Simulation summary

With HSE06, we obtain for an O atom (bonded to 2 Si at 1.64 Å with an angle of 154°; 2.6 Å from the defect's centre; 3.5 Å into the amorphous Si4O5N2 from the interface) at an O vacancy (charge 0; 4.8 Å into the amorphous Si4O5N2 from the interface) in a stack of Si4O5N2/Si(001) (remark: one small model of the interface) an intrinsic-atomic-orbital (IAO) charge of O (ground state) of -0.90 e.
Calculations on an O atom (bonded to 3 In and 1 Zn; 3.20 Å from the defect) at interstitial H (charge +1; as a hydroxyl; nearest metals In at 2.6 Å, In at 2.7 Å, Zn at 2.7 Å, Zn at 2.8 Å and Zn at 3.0 Å) in amorphous oxide with a metal composition of In:Ga:Zn = 2:1:2 with HSE06 on r²SCAN geometries (remark: such values missed their lab check; a learned potential made the glass) yield a quadrupole coupling C_Q of ¹⁷O of 3.38 MHz.
Calculations on the CH3O adsorbate layer on the mixed Mo–N termination of β-Mo2N(001) (cell cross-section 1.08 nm^2) with rev-vdW-DF2 yield a work function (0.9 per nm²) of 4.07 eV, a mean Bader charge per adsorbate (0.9 per nm²) of -0.55 e, a work function (2.8 per nm²) of 3.61 eV, a mean Bader charge per adsorbate (2.8 per nm²) of -0.61 e, a work function (4.6 per nm²) of 3.37 eV and a mean Bader charge per adsorbate (4.6 per nm²) of -0.62 e.
Calculations on a C dopant on a P site (C_P) in cubic indium phosphide (F-43m, No. 216) (defect charge -1, local symmetry Td) with HSE06 at r²SCAN's lattice yield a mean distance from C to 4 In neighbours (for the defect's C, 64-site cell, one k-point) of 2.229 Å.
With r²SCAN, we obtain for phosphorus at the coincidence-lattice interface of iridium (111) with the (0001) face of β-phase Si3N4 (on the most open Ir position, 1 solute per 1.60 nm², 25:3 surface-cell ratio, 30° in-plane rotation, Si3N4 under 3.2% and 3.2% strain) (remark: not checked against measurements; an idealized interface, with no sites tried inside the Si3N4) a segregation energy from a substitutional site in bulk Ir (negative if bound) of -2.07 eV.
With r²SCAN, we obtain for cobalt disilicide (CoSi2) (Fm-3m, No. 225) (fluorite structure, (111)[-1-12] shear, other stress components relaxed) a true shear stress (at 1.4% shear strain) of 0.84 GPa, a true shear stress (at 3.5% shear strain) of 2.02 GPa, a true shear stress (at 7% shear strain) of 3.78 GPa and a true shear stress (at 10.5% shear strain) of 5.12 GPa.
With TASK on r²SCAN geometries, we obtain for ZnO:Br (P63mc, [Br] = 2.6×10²¹ cm⁻³, 6.25% of O sites) (neutral dopants arranged periodically, fixed undoped r2SCAN cell, without spin-orbit interaction) (remark: not checked against measurements) a Fermi level above the conduction band edge (undoped host with as many electrons in jellium) of 1.741 eV.
Calculations on the gas-phase reaction MoCp(CO)2(NO) → MoCp(CO)(NO) + CO with a collision-limit estimate on ωB97M-V//PBE0-D3(BJ) (remark: not checked against measurements; a ground state's spin is unsure) yield a log10 of an upper bound on the high-pressure rate constant in s⁻¹ (200 °C) of -3.7, a log10 of an upper bound on the high-pressure rate constant in s⁻¹ (300 °C) of 0.1 and a log10 of an upper bound on the high-pressure rate constant in s⁻¹ (400 °C) of 2.8.
With r²SCAN ΔSCF on r²SCAN+rVV10 geometries, we obtain for a C atom (in C4H12NSi; bonded to 3 H and C; one of 2 alike) of the adsorbed product of the step O-H* + SiH2(NEt2)2 → O-SiH2(NEt2)* + HNEt2 on hydroxylated α-Al2O3(0001) surface with 15.3 bridging OH groups per nm² (at a coverage of 0.73/nm²) (remark: not checked against measurements; the product may have lower forms) a core-level C 1s binding-energy shift (relative to C bonded to 3 H and C in gaseous SiH2(NEt2)2) of -0.82 eV, an initial-state part of the C 1s shift (relative to C bonded to 3 H and C in gaseous SiH2(NEt2)2) of -0.13 eV and a final-state (screening) part of the C 1s shift (relative to C bonded to 3 H and C in gaseous SiH2(NEt2)2) of -0.69 eV.
With LAK with a full core hole on r²SCAN geometries, we obtain for an O atom (of a hydroxyl; neighbours Zn at 2.07 Å (which has 5 O), Zn at 2.09 Å (5 O), In at 2.26 Å (7 O); H at 0.988 Å; 0.99 Å from the defect) at interstitial H (charge +1; as a hydroxyl; nearest metals Zn at 2.2 Å, Zn at 2.4 Å, Zn at 2.7 Å, In at 2.7 Å and In at 2.9 Å) in a-InGaZnO4 (remark: such values missed their lab check; a learned potential made the glass) a shift of the onset of the O K-edge absorption (relative to the same atom without the defect) of 1.76 eV and a shift of the centroid of the O K-edge absorption (relative to the same atom without the defect) of 0.63 eV.
With r²SCAN+rVV10, we obtain for vacancy-compensated P42/nmc ZrO2 with 12.5 cation% La and 3.12% of the O sites empty (dopants filling adjacent cation layers in sequence, layer normal along c of the polar phase) (σ = 0, Zr28La4O62 supercell) (remark: this method missed its lab check; the tetragonal cell is distorted, and is tetragonal only on average) a mean static permittivity (at fixed strain) of 33.9, a lowest principal static permittivity (at fixed strain) of 30.1, a middle principal static permittivity (at fixed strain) of 35.5 and a highest principal static permittivity (at fixed strain) of 36.0.
Calculations on wurtzite AlN doped with 16.7% La on the cation sites ((0001) layer biaxially strained by -1%, one Al40La8N48 quasirandom cell, no configurational averaging) with r²SCAN+rVV10 (remark: not checked against measurements) yield a longitudinal sound speed along c at open circuit of 8.86 km/s.
Calculations on aqueous [Co(CHO2)(H2O)5]⁺ (octahedral, quartet, ligand bound by 1 carboxyl O; ligand, in any protonation state: formate) with B3LYP-D4/C-PCM with no outer waters yield a bond length from Co to the ligand's carboxyl O of 2.074 Å, a shortest bond length from Co to water of 2.120 Å and a longest bond length from Co to water of 2.145 Å.
Calculations on wurtzite AlN with B on 4.17% of the cation sites ((0001) film at +3% biaxial strain, one quasi-random Al46B2N48 cell, single domain) with PBEsol (remark: not checked against measurements) yield a piezoelectric constant e33 of 2.26 C/m², a piezoelectric constant e31 of -0.48 C/m², a piezoelectric constant e15 of -0.09 C/m² and a piezoelectric constant e31,f of a clamped film of -1.37 C/m².
With PBEsol on r²SCAN geometries, we obtain for Si hopping between interstitial positions in tantalum nitride (TaN) (P-6m2, No. 187) (remark: not checked against measurements) a migration barrier (within the (001) plane) of 2.55 eV, a upper bound on the migration barrier (in all three dimensions) of 4.41 eV, a solution energy at the highest saddle (against bulk Si) of 11.23 eV, an energy of the true interstitial above the lowest form, where it takes a host atom's site of 1.27 eV and a migration barrier as a true interstitial, never resting on a host atom's site of 1.28 eV.
With transition-state theory on r²SCAN+rVV10, we obtain for the etch step *Al + *NH2 + HF(g) + H2O(g) → *Al-F + H2O(g) + NH3(g) (HF turning NH2 into NH3, with H2O as the proton's relay) on AlN(10-10) passivated with a single NH2 on every outermost Al and a single H on every outermost N (supercell cross-section 0.93 nm²) (remark: not checked against measurements) a log10 of the rate constant of crossing the barrier in s⁻¹ (from an intermediate, 25 °C) of 6.8, a log10 of the rate constant of crossing the barrier in s⁻¹ (from an intermediate, 250 °C) of 9.4 and a log10 of the rate constant of crossing the barrier in s⁻¹ (from an intermediate, 600 °C) of 10.8.